At the r2SCAN-L level, ScSb$_3$Se$_6$ (#166) (R3m order with 0% unlike pairs) (remark: doubtful: it includes the strain energy of another functional's geometry) shows an E$_{form}$ of -0.63 eV/atom.
According to SCAN, Ru$_3$RhAl$_4$ (#65) (remark: doubtful: it includes the strain energy of another functional's geometry) has an E$_{form}$ of -0.99 eV/atom.
At the DFT-PBEsol level, Ru$_3$PdGa$_4$ (#166) shows an E$_{form}$ of -0.45 eV/atom.
At the DFT-HSE06 level, BaAuZn2Ge (I4mm) shows an E$_{form}$ of -0.47 eV/atom.
At the DFT-PBEsol level, Ca4Pt4Si3Ge (R3) shows an E$_{form}$ of -0.95 eV/atom.
According to rev-vdW-DF2, SnPt$_2$SSe$_5$ (#156) has an E$_{form}$ of -0.36 eV/atom.
At the DFT-r2SCAN level, AlTa$_2$W$_8$ (#12) shows an E$_{form}$ of -0.01 eV/atom.
According to DFT-PBEsol, Na$_2$Sb$_2$SeS$_3$ (#166) (remark: doubtful: the cell's symmetry or starting geometry may have kept it from a lower structure) has an E$_{form}$ of -0.66 eV/atom.